Calculated properties

Calculations on the junction of face-centered cubic iridium (111) with NiAl(110) in the CsCl structure (bottom-to-top order, commensurate at 13:7 surface unit cells, ≤1.4% strain, close-packed directions aligned) with r²SCAN + Landauer transport (remark: this method missed its lab check on sharp joins of pure metals; an idealized interface) yield a specific resistance of 0.750 fΩ m², a mean electron reflection probability (incident from the lower Ir) of 65.1 %, a mean electron reflection probability (incident from the upper NiAl) of 35.0 % and a Landauer conductance per area of 0.6673 ×10¹⁵ S/m².

With LAK + Landauer transport, we obtain for the extrinsic stacking fault on (1 1 1) with displacement vector 1/6[1 1 -2] on each of two planes in fcc Al (remark: the same calculation in r2SCAN missed its lab check) a specific resistance of 0.130 fΩ m², a mean electron reflection probability of 15.1 % and a Landauer conductance per area of 1.166 ×10¹⁵ S/m².

With PBEsol with spin–orbit coupling + Landauer transport, we obtain for the (115)[1-10] symmetric tilt grain boundary in C11b WSi2 (remark: the same calculation in r2SCAN missed its lab check on pure metals' clean boundaries; sensitive to the cell, as the crystal has few channels) a specific resistance of 8.15 fΩ m², a mean electron reflection probability of 57.1 % and a Landauer conductance per area of 0.07006 ×10¹⁵ S/m².

With PBEsol + Landauer transport, we obtain for the Σ9 (221)[1-10] symmetric tilt grain boundary in fluorite CoSi2 (remark: the same calculation in r2SCAN missed its lab check on pure metals' clean boundaries) a specific resistance of 1.88 fΩ m², a mean electron reflection probability of 60.7 % and a Landauer conductance per area of 0.3223 ×10¹⁵ S/m².

Calculations on the MnP-type NiSi(010) / CsCl-type NiAl(110) junction (listed from the bottom up, matched at 3:8 surface cells, strained by up to 2.8%, each crystal's close-packed rows turned from the last one's by 6°) with PBEsol + Landauer transport (remark: the same calculation in r2SCAN missed its lab check on sharp joins of pure metals; an idealized interface; a lower structure may exist) yield a specific resistance of 1.30 fΩ m², a mean electron reflection probability (incident from the lower NiSi) of 37.4 %, a mean electron reflection probability (incident from the upper NiAl) of 63.1 % and a Landauer conductance per area of 0.3876 ×10¹⁵ S/m².

With PBEsol with spin–orbit coupling + Landauer transport, we obtain for the Σ33 (441)[1-10] symmetric tilt grain boundary in fcc Ir (remark: the same calculation in r2SCAN missed its lab check; may include another fault beside the boundary) a specific resistance of 0.689 fΩ m², a mean electron reflection probability of 56.8 % and a Landauer conductance per area of 0.8243 ×10¹⁵ S/m².

With r²SCAN + Landauer transport, we obtain for the Al-terminated θ-CuAl2(110) / about 5 Å of melt-quenched TaN / Al-terminated θ-CuAl2(110) junction (the lowest in energy of 3 small samples, listed from the bottom up, close-packed rows parallel) (remark: this method missed its lab check on sharp joins of pure metals; a learned potential made the glass; the film has reacted with the leads) a specific resistance of 3.19 fΩ m², a mean electron reflection probability of 73.9 % and a Landauer conductance per area of 0.2317 ×10¹⁵ S/m².

Calculations on the Σ11 (332)[1-10] symmetric tilt grain boundary in CsCl-type NiAl with PBEsol + Landauer transport (remark: the same calculation in r2SCAN missed its lab check on pure metals' clean boundaries) yield a specific resistance of 0.774 fΩ m², a mean electron reflection probability of 45.4 % and a Landauer conductance per area of 0.5866 ×10¹⁵ S/m².

With PBEsol + Landauer transport, we obtain for Si substituting for Mo at the asymmetric 60° grain boundary (-9 3 4)/(-5 -1 20) in C11b MoSi2 (energetically preferred among the arrangements tried, N$_{antisite}$/A = 1.66 nm⁻²) (remark: the same calculation in r2SCAN missed its lab check on pure metals' clean boundaries; sensitive to the cell, as the crystal has few channels) a specific resistance of 47.9 fΩ m², a mean electron reflection probability (incident from the (-9 3 4) grain) of 85.9 %, a mean electron reflection probability (incident from the (-5 -1 20) grain) of 88.4 % and a Landauer conductance per area of 0.01820 ×10¹⁵ S/m².

With PBEsol + Landauer transport, we obtain for the (32-52) twin boundary in hcp Zr (remark: the same calculation in r2SCAN missed its lab check; may include another fault beside the boundary; a lower structure may exist; may depend on the cell's size) a specific resistance of 2.18 fΩ m², a mean electron reflection probability of 53.3 % and a Landauer conductance per area of 0.2440 ×10¹⁵ S/m².

Calculations on the bcc Mo(001) / Si-terminated C11b MoSi2(001) junction (bottom-up layer order, up to 0.8% applied strain, close-packed rows parallel) with r²SCAN + Landauer transport (remark: this method missed its lab check on sharp joins of pure metals; an idealized interface; may not be converged; sensitive to the cell, as the crystal has few channels; it has moments that may be an artifact) yield a specific resistance of 9.76 fΩ m², a mean electron reflection probability (incident from the lower Mo) of 94.3 %, a mean electron reflection probability (incident from the upper MoSi2) of 44.0 % and a Landauer conductance per area of 0.07086 ×10¹⁵ S/m².

Calculations on the bcc Mo(110) / P63/mmc Al3Ir(11-20) junction (listed from the bottom up, matched at 9:1 surface cells, strained by up to 2.8%, close-packed rows parallel) with PBEsol + Landauer transport (remark: the same calculation in r2SCAN missed its lab check on sharp joins of pure metals; an idealized interface) yield a specific resistance of 4.97 fΩ m², a mean electron reflection probability (incident from the lower Mo) of 88.6 %, a mean electron reflection probability (incident from the upper Al3Ir) of 53.6 % and a Landauer conductance per area of 0.1431 ×10¹⁵ S/m².

Calculations on the bcc molybdenum (001) junction containing 28.5 oxygen atoms per square nanometre at the interface (from bottom to top, no twist between close-packed directions) with PBEsol + Landauer transport (remark: the same calculation in r2SCAN missed its lab check on sharp joins of pure metals; an idealized interface; a lower structure may exist) yield a specific resistance of 7.39 fΩ m², a mean electron reflection probability of 90.4 % and a Landauer conductance per area of 0.1223 ×10¹⁵ S/m².

With LAK + Landauer transport, we obtain for the hcp Ru(0001) / 6 atomic planes of O-terminated rutile RuO2(100) / hcp Ru(0001) junction (from bottom to top, 12:5:12 cell coincidence, strain no more than 3%, close-packed rows aligned) (remark: the same calculation in r2SCAN missed its lab check on sharp joins of pure metals; an idealized interface; a layer is distorted or partly rebuilt) a specific resistance of 1.87 fΩ m², a mean electron reflection probability of 76.3 % and a Landauer conductance per area of 0.4075 ×10¹⁵ S/m².

Calculations on the hcp Ru(0001) / CsCl-type NiAl(110) junction (listed from the bottom up, matched at 13:7 surface cells, strained by up to 1.1%, close-packed rows parallel) with LAK + Landauer transport (remark: the same calculation in r2SCAN missed its lab check on sharp joins of pure metals; an idealized interface) yield a specific resistance of 1.30 fΩ m², a mean electron reflection probability (incident from the lower Ru) of 71.7 %, a mean electron reflection probability (incident from the upper NiAl) of 53.0 % and a Landauer conductance per area of 0.4811 ×10¹⁵ S/m².

With r²SCAN + Landauer transport, we obtain for the (31$\bar{4}$1) twin boundary of HCP Ru (remark: this method missed its lab check) a specific resistance of 0.818 fΩ m², a mean electron reflection probability of 54.8 % and a Landauer conductance per area of 0.6704 ×10¹⁵ S/m².

Calculations on the W2N (fcc metal with ordered N in half of its octahedral holes)(001) / fcc Cu(111) junction (stacking from bottom to top, 3:10 coincidence cell, strain ≤ 1.1%, close-packed rows rotated by 14° from one crystal to the next) with LAK + Landauer transport (remark: the same calculation in r2SCAN missed its lab check on sharp joins of pure metals; an idealized interface; may not be converged) yield a specific resistance of 2.95 fΩ m², a mean electron reflection probability (incident from the lower W2N) of 66.0 %, a mean electron reflection probability (incident from the upper Cu) of 78.2 % and a Landauer conductance per area of 0.2439 ×10¹⁵ S/m².

Calculations on the Σ17 (223)[1-10] symmetric tilt grain boundary in bcc Ta with LAK + Landauer transport (remark: the same calculation in r2SCAN missed its lab check; may depend on the cell's size) yield a specific resistance of 0.644 fΩ m², a mean electron reflection probability of 51.3 % and a Landauer conductance per area of 0.7972 ×10¹⁵ S/m².

Calculations on the Σ19 (116)[1-10] symmetric tilt grain boundary in bcc W with LAK + Landauer transport (remark: the same calculation in r2SCAN missed its lab check) yield a specific resistance of 1.57 fΩ m², a mean electron reflection probability of 54.8 % and a Landauer conductance per area of 0.3493 ×10¹⁵ S/m².

With PBEsol + Landauer transport, we obtain for the Σ5 (210)[001] symmetric tilt grain boundary in rock-salt TiC (remark: the same calculation in r2SCAN missed its lab check on pure metals' clean boundaries) a specific resistance of 11.9 fΩ m², a mean electron reflection probability of 79.0 % and a Landauer conductance per area of 0.06653 ×10¹⁵ S/m².

With LAK + Landauer transport, we obtain for the hcp Ru(0001) / L12 Al3Zr(111) junction (stacking from bottom to top, 13:3 coincidence cell, strain ≤ 1.3%, close-packed rows rotated by 16° from one crystal to the next) (remark: the same calculation in r2SCAN missed its lab check on sharp joins of pure metals; an idealized interface) a specific resistance of 1.75 fΩ m², a mean electron reflection probability (incident from the lower Ru) of 77.9 %, a mean electron reflection probability (incident from the upper Al3Zr) of 51.7 % and a Landauer conductance per area of 0.3704 ×10¹⁵ S/m².

Calculations on the fcc Cu(111) / L12 Al3Li(111) junction (listed from the bottom up, matched at 19:4 surface cells, strained by up to 1.3%, each crystal's close-packed rows turned from the last one's by 23°) with r²SCAN + Landauer transport (remark: this method missed its lab check on sharp joins of pure metals; an idealized interface; a layer is distorted or partly rebuilt) yield a specific resistance of 0.475 fΩ m², a mean electron reflection probability (incident from the lower Cu) of 38.0 %, a mean electron reflection probability (incident from the upper Al3Li) of 27.0 % and a Landauer conductance per area of 0.6842 ×10¹⁵ S/m².

Calculations on the fcc Rh(001) / 4 atomic planes of rock-salt TiN(001) / fcc Rh(001) junction (layers given from bottom to top, coincidence supercell of 5:4:5 surface cells, strain ≤ 0.3%, close-packed directions rotated by 27° then 27° from one crystal to the next) with r²SCAN + Landauer transport (remark: this method missed its lab check on sharp joins of pure metals; an idealized interface; it has moments that may be an artifact) yield a specific resistance of 2.55 fΩ m², a mean electron reflection probability of 85.9 % and a Landauer conductance per area of 0.3367 ×10¹⁵ S/m².

With r²SCAN + Landauer transport, we obtain for the Σ39 (752)[-111] symmetric tilt grain boundary in CsCl-type RhAl (remark: this method missed its lab check on pure metals' clean boundaries) a specific resistance of 4.84 fΩ m², a mean electron reflection probability of 67.2 % and a Landauer conductance per area of 0.1387 ×10¹⁵ S/m².

With LDA + Landauer transport, we obtain for the Σ29 (520)[001] symmetric tilt grain boundary in CsCl-type RuAl (remark: the same calculation in r2SCAN missed its lab check on pure metals' clean boundaries; a lower structure may exist; its magnetic state is unsure) a specific resistance of 2.11 fΩ m², a mean electron reflection probability of 73.7 % and a Landauer conductance per area of 0.3486 ×10¹⁵ S/m².

With LAK + Landauer transport, we obtain for the bcc Mo(110)/CsCl-type ScAl(110) interface (stacking from bottom to top, 9:4 coincidence cell, strain ≤ 0.4%, close-packed rows rotated by 19° from one crystal to the next) (remark: the same calculation in r2SCAN missed its lab check on sharp joins of pure metals; an idealized interface) a specific resistance of 3.47 fΩ m², a mean electron reflection probability (incident from the lower Mo) of 82.6 %, a mean electron reflection probability (incident from the upper ScAl) of 49.2 % and a Landauer conductance per area of 0.1901 ×10¹⁵ S/m².

With PBEsol + Landauer transport, we obtain for the interface between hcp Ti(0001) and bcc Mo(110) (the lowest in energy of 3 small samples, listed from the bottom up, matched at 14:15 surface cells, strained by up to 0.7%, close-packed rows parallel, with about 50% of the atoms exchanged at random between the two interfacial planes) (remark: the same calculation in r2SCAN missed its lab check on sharp joins of pure metals; the mixing is imposed, and needn't be stable; may not be converged; its magnetic state is unsure) a specific resistance of 2.16 fΩ m², a mean electron reflection probability (incident from the lower Ti) of 57.4 %, a mean electron reflection probability (incident from the upper Mo) of 74.6 % and a Landauer conductance per area of 0.3049 ×10¹⁵ S/m².

Calculations on the Σ67 (337)[1-10] symmetric tilt grain boundary in fcc Ag with PBEsol + Landauer transport (remark: the same calculation in r2SCAN missed its lab check; a lower structure may exist; may depend on the cell's size; the boundary changed form in its last relaxation) yield a specific resistance of 0.0936 fΩ m², a mean electron reflection probability of 7.52 % and a Landauer conductance per area of 0.8027 ×10¹⁵ S/m².

Calculations on the Σ13 (31-40)[0001] symmetric tilt grain boundary in hcp Ti with PBEsol + Landauer transport (remark: the same calculation in r2SCAN missed its lab check; a lower structure may exist; its magnetic state is unsure) yield a specific resistance of 2.28 fΩ m², a mean electron reflection probability of 58.9 % and a Landauer conductance per area of 0.2585 ×10¹⁵ S/m².

With PBEsol + Landauer transport, we obtain for the Al-terminated θ-CuAl2(110) / C54 TiSi2(001) junction (listed from the bottom up, strained by up to 1.4%, each crystal's close-packed rows turned from the last one's by 1°, with a the shortest axis and c the longest) (remark: the same calculation in r2SCAN missed its lab check on sharp joins of pure metals; an idealized interface; may not be converged; a lower structure may exist) a specific resistance of 3.61 fΩ m², a mean electron reflection probability (incident from the lower CuAl2) of 78.6 %, a mean electron reflection probability (incident from the upper TiSi2) of 62.9 % and a Landauer conductance per area of 0.1962 ×10¹⁵ S/m².

Calculations on the fcc Cu(111) / one sheet of h-BN / fcc Cu(111) junction (listed from the bottom up, strained by up to 0.3%, close-packed rows parallel, the two leads twinned, taking the sheet's zigzag rows) with LAK + Landauer transport (remark: the same calculation in r2SCAN missed its lab check on sharp joins of pure metals; an idealized interface) yield a specific resistance of 14.3 fΩ m², a mean electron reflection probability of 94.1 % and a Landauer conductance per area of 0.06578 ×10¹⁵ S/m².

With LAK + Landauer transport, we obtain for the (210) TB in C54 TiSi$_{2}$ (a shortest, c longest) (remark: the same calculation in r2SCAN missed its lab check on pure metals' clean boundaries) a specific resistance of 2.21 fΩ m², a mean electron reflection probability of 59.7 % and a Landauer conductance per area of 0.2696 ×10¹⁵ S/m².